DFT results

We ran HSE06 ΔSCF on r²SCAN+rVV10 geometries on a C atom (in C12H33N4Zr; bonded to 2 H, N and C; C-N 1.48 Å, C-C 1.51 Å) of reacted Zr(NEtMe)4 (turned into C12H33N4Zr (with H from the slab, on O)) on SiO2(0001) (α-quartz, 9.7 geminal silanols/nm²) (surface coverage 0.70 nm⁻²) (remark: its lab check passed, but had no case like this; other products may be lower) and found that its C 1s core-level binding energy (CLBE, from the surface's pre-adsorption vacuum level, aligned to one measured peak) is 291.60 eV.
We ran HSE06 ΔSCF on r²SCAN+rVV10 geometries on a C atom (in C9H17N2O3Zr; bonded to H, O and 2 C; one of 2 alike) of the adsorbed product of the step O-Zr(C5H5)(NMe2)2* + O3 → O-Zr(NMe2)2(C5H5O3)* (earlier: ZrCp(NMe2)3 binds at O-H and loses NMe2 as HNMe2) on hydroxylated monoclinic ZrO2(-111), with 4.5 bridging OH per nm² (coverage 0.75 per nm²) (remark: its lab check passed, but had no case like this; the product may have lower forms) and found that its C 1s core-level binding energy (CLBE, from the surface's pre-adsorption vacuum level, aligned to one measured peak) is 291.20 eV.
We ran PBEsol ΔSCF on r²SCAN+rVV10 geometries on a C atom (in C5H5; bonded to H and 2 C) of the adsorbed product of the step RuCp2 → Ru(C5H5)* + C5H5* on bare (111)-oriented copper surface (surface coverage 1.14 nm⁻²) (remark: its lab check passed, but had no case like this; the product may have lower forms) and found that its C 1s binding energy (referenced to the Fermi level, calibrated to one measured line) is 284.29 eV.
When a C atom (bonded to 2 H, O and C) of gaseous 2,2,2-trifluoroethanol (CF3CH2OH) (free molecule) is calculated with RPBE ΔSCF on r²SCAN+rVV10 geometries, the C 1s core ionization energy (vacuum-level reference, calibrated using one measured peak) is 293.41 eV and the C 1s chemical shift referenced to the carbon atom bonded to 4 H in the free CH4 molecule is 2.57 eV.
When a C atom (in C4H10AlO; bonded to H, O and 2 C) of reacted AlMe2(OiPr) (split into C4H10AlO (on Ru) and CH4 (with H from the slab, with no bond to the surface)) on ruthenium (0001) bearing a complete H adlayer in the fcc positions (surface coverage 0.99 nm⁻²) is calculated with r²SCAN ΔSCF on r²SCAN+rVV10 geometries (remark: its lab check passed, but had no case like this; other products may be lower), the C 1s binding energy (referenced to the Fermi level, calibrated to one measured line) is 285.95 eV.
When a C atom (in C2H6N; bonded to 3 H and N; one of 2 alike) of the adsorbed product of the step Ti(NMe2)4 → Ti(NMe2)3* + NMe2* on p(2×1)-O/Mo(110) (0.5 ML, threefold hollow) (surface coverage 0.89 nm⁻²) is calculated with r²SCAN ΔSCF on r²SCAN+rVV10 geometries (remark: its lab check passed, but had no case like this; the product may have lower forms), the C 1s binding energy (referenced to the Fermi level, calibrated to one measured line) is 285.24 eV.
When a C atom (bonded to 2 H and 2 C; C-C 1.51 to 1.52 Å) of gaseous butanol (BuOH) (free molecule) is calculated with r²SCAN ΔSCF on r²SCAN+rVV10 geometries, the C 1s core ionization energy (vacuum-level reference, calibrated using one measured peak) is 290.48 eV, the C 1s chemical shift referenced to the carbon atom bonded to 4 H in the free CH4 molecule is -0.36 eV, the initial-state contribution to the C 1s core-level shift relative to C bonded to 4 H in gas-phase CH4 is 0.37 eV and the final-state component ΔE_final of the C 1s shift from C bonded to 4 H in CH4 gas is -0.73 eV.
When a C atom (bonded to 3 H and N; one of 4 alike) of gaseous tetrakis(ethylmethylamido)hafnium (Hf(NEtMe)4) (free molecule) is calculated with PBEsol ΔSCF on r²SCAN+rVV10 geometries (remark: its lab check passed, but lacked some of these elements), the C 1s core ionization energy (vacuum-level reference, calibrated using one measured peak) is 290.71 eV and the C 1s chemical shift referenced to the carbon atom bonded to 4 H in the free CH4 molecule is -0.13 eV.
When a C atom (bonded to 3 H and O) of intact adsorbed MeOH on pristine AlN(10-10) (surface coverage 1.08 nm⁻²) is calculated with HSE06 ΔSCF on r²SCAN+rVV10 geometries (remark: its lab check passed, but had no case like this; at best metastable, as a reacted form is lower), the C 1s core-level binding energy (CLBE, from the surface's pre-adsorption vacuum level, aligned to one measured peak) is 292.38 eV.
We ran PBEsol ΔSCF on r²SCAN+rVV10 geometries on a C atom (in C4F5; bonded to F and 2 C) of reacted octafluorocyclobutane (split into F (on Ti), C4F5 (on Ti) and 2 × F (on Si and Ti)) on bare C54-TiSi2(001) (coverage 0.64 per nm²) (remark: its lab check passed, but had no case like this; the thin slab distorts; the surface is metastable, as it has a lower form; other products may be lower) and found that its C 1s binding energy (referenced to the Fermi level, calibrated to one measured line) is 285.97 eV.
We ran RPBE ΔSCF on r²SCAN+rVV10 geometries on a C atom (bonded to 3 H and N; one of 6 alike) of intact adsorbed ZrCp(NMe2)3 on bare TiN(100) (coverage 0.86 per nm²) (remark: its lab check passed, but had no case like this) and found that its C 1s binding energy (referenced to the Fermi level, calibrated to one measured line) is 286.19 eV.
When a C atom (in C3H9Si; bonded to 3 H and Si; one of 3 alike) of the adsorbed product of the step O-H* + SiMe3(NMe2) → O-SiMe3* + HNMe2 on GaAs(110), with one OH on each top Ga and one H on each top As (coverage 0.74 per nm²) is calculated with HSE06 ΔSCF on r²SCAN+rVV10 geometries (remark: its lab check passed, but had no case like this; the surface is metastable, as it has a lower form; the product may have lower forms), the C 1s core-level binding energy (CLBE, from the surface's pre-adsorption vacuum level, aligned to one measured peak) is 288.63 eV.
When a C atom (in CF; bonded to F, and to 2 Ni and 2 Al of the surface) of reacted CF2 (split into CF (on Al and Ni) and F (on Al)) on bare NiAl(110) (coverage 1.08 per nm²) is calculated with r²SCAN ΔSCF on r²SCAN+rVV10 geometries (remark: its lab check passed, but had no case like this; other products may be lower), the C 1s binding energy (referenced to the Fermi level, calibrated to one measured line) is 284.39 eV.
When a C atom (in C2F3O2; bonded to 2 O and C) of the adsorbed product of the step OH* + CF3COOH → O2CCF3* + H2O on surface-hydroxylated m-HfO2(-111) (2.3 OH_t and 2.3 OH_br per nm²) (surface coverage 0.76 nm⁻²) is calculated with r²SCAN ΔSCF on r²SCAN+rVV10 geometries (remark: its lab check passed, but had no case like this; the product may have lower forms; less sure, as electrons probably drifted into a level that the hole pulls down), the C 1s core-level binding energy (CLBE, from the surface's pre-adsorption vacuum level, aligned to one measured peak) is 294.23 eV.
We ran r²SCAN ΔSCF on r²SCAN+rVV10 geometries on a C atom (bonded to 3 H and O) of intact adsorbed MeOH on pristine RuAl(110) (surface coverage 1.00 nm⁻²) (remark: its lab check passed, but had no case like this) and found that its C 1s binding energy (referenced to the Fermi level, calibrated to one measured line) is 286.60 eV.
When a C atom (in C6H18HfN3; bonded to 3 H and N; one of 6 alike) of the adsorbed product of the step Si-H* + Hf(NMe2)4 → Si-Hf(NMe2)3* + HNMe2 on (2×1)-reconstructed Si0.5Ge0.5(100) with each dimer atom capped by a single H (surface coverage 0.82 nm⁻²) is calculated with HSE06 ΔSCF on r²SCAN+rVV10 geometries (remark: its lab check passed, but had no case like this; one random arrangement of the alloy; the product may have lower forms), the C 1s core-level binding energy (CLBE, from the surface's pre-adsorption vacuum level, aligned to one measured peak) is 290.81 eV.
We ran RPBE ΔSCF on r²SCAN+rVV10 geometries on a C atom (bonded to 3 H and C) of intact adsorbed MeCHO on bare (0001)-oriented cobalt surface (surface coverage 1.19 nm⁻²) and found that its C 1s binding energy (referenced to the Fermi level, calibrated to one measured line) is 284.56 eV.
We ran r²SCAN ΔSCF on r²SCAN+rVV10 geometries on a C atom (in CH3; bonded to 3 H, and to Ir of the surface) of reacted AlHMe2 (split into CH3Al (on Ir), H (on Ir) and CH3 (on Ir)) on bare (111)-oriented iridium surface (surface coverage 0.98 nm⁻²) (remark: its lab check passed, but had no case like this; other products may be lower) and found that its C 1s binding energy (referenced to the Fermi level, calibrated to one measured line) is 282.69 eV.
We ran r²SCAN ΔSCF on r²SCAN+rVV10 geometries on a C atom (in C2H6FSi; bonded to 3 H and Si; one of 2 alike) of reacted SiMe3F (split into C2H6FSi (on Al and O) and CH3 (on Al)) on bare α-Al2O3(0001) (coverage 0.73 per nm²) (remark: its lab check passed, but had no case like this; other products may be lower) and found that its C 1s core-level binding energy (CLBE, from the surface's pre-adsorption vacuum level, aligned to one measured peak) is 289.53 eV.
We ran HSE06 ΔSCF on r²SCAN+rVV10 geometries on a C atom (in C5H15N2Si; bonded to 3 H and N; one of 4 alike) of the adsorbed product of the step N-H* + SiMe2(NMe2)2 → N-SiMe(NMe2)2* + CH4 on NH2/NH-terminated β-Si3N4(0001) with 6.0 NH2 nm⁻² and 6.0 NH nm⁻² (surface coverage 0.67 nm⁻²) (remark: its lab check passed, but had no case like this; the product may have lower forms) and found that its C 1s core-level binding energy (CLBE, from the surface's pre-adsorption vacuum level, aligned to one measured peak) is 289.84 eV.
When a C atom (bonded to H, 2 C and Co; one of 5 alike) of intact adsorbed CoCp(CO)2 on bare (111)-oriented rhodium surface (surface coverage 1.01 nm⁻²) is calculated with r²SCAN ΔSCF on r²SCAN+rVV10 geometries (remark: its lab check passed, but had no case like this; at best metastable, as a reacted form is lower), the C 1s binding energy (referenced to the Fermi level, calibrated to one measured line) is 284.16 eV.
When a C atom (bonded to H and C; one of 2 alike) of gaseous acetylene (C2H2) (isolated molecule) is calculated with RPBE ΔSCF on r²SCAN+rVV10 geometries, the C 1s core ionization energy (vacuum-level reference, calibrated using one measured peak) is 291.30 eV and the C 1s chemical shift referenced to the carbon atom bonded to 4 H in the free CH4 molecule is 0.46 eV.
When a C atom (in C2H5S; bonded to 2 H, C and S) of reacted EtSH (split into C2H5S (on Si) and H (on Si)) on Si(100)-p(2×2) (clean, buckled dimers) (surface coverage 0.85 nm⁻²) is calculated with PBEsol ΔSCF on r²SCAN+rVV10 geometries (remark: its lab check passed, but had no case like this; other products may be lower), the C 1s core-level binding energy (CLBE, from the surface's pre-adsorption vacuum level, aligned to one measured peak) is 290.13 eV.
When a C atom (in CH3Ga; bonded to 3 H and Ga) of reacted GaMe3 (split into CH3Ga (on W) and 2 × CH3 (on W)) on bare (110)-oriented tungsten surface (surface coverage 0.88 nm⁻²) is calculated with r²SCAN ΔSCF on r²SCAN+rVV10 geometries (remark: its lab check passed, but had no case like this; other products may be lower), the C 1s binding energy (referenced to the Fermi level, calibrated to one measured line) is 283.58 eV.
When a C atom (bonded to 3 H and Al; one of 4 alike) of gaseous trimethylaluminium dimer (Al2Me6) (free molecule) is calculated with r²SCAN ΔSCF on r²SCAN+rVV10 geometries (remark: its lab check passed, but lacked some of these elements), the C 1s core ionization energy (vacuum-level reference, calibrated using one measured peak) is 289.20 eV, the C 1s chemical shift referenced to the carbon atom bonded to 4 H in the free CH4 molecule is -1.64 eV, the initial-state contribution to the C 1s core-level shift relative to C bonded to 4 H in gas-phase CH4 is -0.64 eV and the final-state component ΔE_final of the C 1s shift from C bonded to 4 H in CH4 gas is -1.00 eV.
We ran RPBE ΔSCF on r²SCAN+rVV10 geometries on a C atom (bonded to 3 H and O; one of 3 alike) of gaseous trimethoxo(pentamethylcyclopentadienyl)titanium (Ti(C5Me5)(OMe)3) (free molecule) and found that its C 1s core ionization energy (vacuum-level reference, calibrated using one measured peak) is 291.34 eV and its C 1s chemical shift referenced to the carbon atom bonded to 4 H in the free CH4 molecule is 0.50 eV.